DFT results

At the r²SCAN level, Pd5Pt5In2 in C2/m shows an E_f of -0.32 eV/atom. At the r²SCAN level, MoGd2O6 in I41/acd shows an O 2p orbital occupancy per atom of 4.8 and an occupied O 2p band centre relative to the VBM of -2.46 eV. According to r²SCAN, MnAgAtO6 in P312 has a DOS at E_F with SOC of 0.17 per eV per atom. According to r²SCAN, Nb2CaS4 in Pbcm has a K/G of 1.85, a longitudinal wave velocity of 5.97 km s⁻¹, a transverse sound velocity of 3.34 km s⁻¹, a Debye velocity of 3.72 km s⁻¹, a T_Debye of 408 K and a minimum lattice thermal conductivity of 0.95 W/m·K.